First-principles data

Formula  Symmetry  Functional  N(EF) [per eV per atom]
trigonal lithium holmium antimonide Li₃HoSb₂  P-3m1  r2SCAN meta-GGA  0.011